At the DFT-HSE06 level, Nb1 O6 Sc1 Sr2 (Fm-3m, No. 225) (lattice parameters set to Ba2ScNbO6 values) shows a calculated direct gap Eg,dir of 4.220 eV.
At the PET-OMAD-S (machine-learned potential) level, As4 Be1 Si2 Zn1 (I-42m, No. 121) shows a bulk modulus B of 75 GPa.
According to rev-vdW-DF2, Ga1 Hf1 Ta1 (Ima2, No. 46) (remark: doubtful: it includes the strain energy of another functional's geometry) has a ΔEf of -0.34 eV per atom.
At the DFT-HSE06 level, MAX-phase V2GeC shows a DOS near EF (about ±0.2 eV) of 0.357 states/eV per atom.
According to DFT-r2SCAN, Ca1 I1 In1 O2 (C2/m, No. 12) (remark: without LO-TO splitting) has a highest optical phonon frequency at Γ of 554 cm^-1.
At the rev-vdW-DF2 level, Ba1 Cd1 H1 P1 (P63mc, No. 186) shows a frequency of the lowest Γ-point optical mode (negative values denote imaginary frequencies) of 56.58 cm^-1.
According to DFT-HSE06, Al1 Fe2 Mn1 (Fm-3m, No. 225) (remark: not the ground state) has a calculated energy band gap of 0.00 eV.
At the DFT-r2SCAN level, Mg4GaSn (P4/mmm) shows a calculated energy band gap of 0.00 eV.
At the DFT-r2SCAN level, Ag2 Bi1 Cs1 (Pmmn, No. 59) shows a DOS near EF (about ±0.4 eV) of 0.150 states/eV per atom and a frequency of the highest optical mode at Γ in the computed cell of 157.8 cm^-1.
According to DFT-r2SCAN, Ba1 O4 W1 (P21/m, No. 11) has a ΔEf of -2.80 eV per atom. In experiments on Ba1 O4 W1 (I41/a), the formation enthalpy is -407.7 kcal/mol (298 K).
According to DFT-PBEsol, Ba1 Ni1 O1 S3 Sr2 (C2/c, No. 15) has a net spin moment of 0.25 Bohr magnetons per atom.
According to sX-LDA, Ag1 Br6 Ca2 Li1 (R3, No. 146) (under uniaxial strain of +1.5% in the [1-100] direction) has a calculated direct gap Eg,dir of 4.399 eV.